Calculated properties

Crystal; Symmetry; System; Method; Remark; HSE06 density-of-states hole mass m_dh [m0]
Zn2SnSiN4; Pc; carriers: holes; HSE06 with spin-orbit coupling where it matters, at 300 K; -; 1.02
MgP4Si2Zn; I-4; -; HSE06 with spin-orbit coupling where it matters, at 300 K; -; 0.52
CZTS; Pmn21; -; HSE06 with spin-orbit coupling where it matters, at 300 K; -; 1.11
In2SiTe4; I-4; -; HSE06 with spin-orbit coupling where it matters, at 300 K; -; 1.91
CuAu-ordered Ga2SbAs; P-4m2; -; HSE06 with spin-orbit coupling where it matters, at 300 K; -; 0.23
ST12 germanium; -; -; HSE06 with spin-orbit coupling where it matters, at 300 K; -; 1.59
PtAsP; P213; -; HSE06 with spin-orbit coupling where it matters, at 300 K; -; 0.87
InPTeZn; R3m; -; HSE06 with spin-orbit coupling where it matters, at 300 K; -; 0.38
BCu2InTe4; I-4; -; HSE06 with spin-orbit coupling where it matters, at 300 K; -; 0.38
lead(IV) sulfide; I4/mcm; -; HSE06 with spin-orbit coupling where it matters, at 300 K; -; 0.17
indium aluminum arsenide InAl3As4; P-43m; -; HSE06 with spin-orbit coupling where it matters, at 300 K; -; 0.99
dysprosium silver selenide DyAgSe2; I41md; -; HSE06 with spin-orbit coupling where it matters, at 300 K; without spin-orbit coupling; 1.54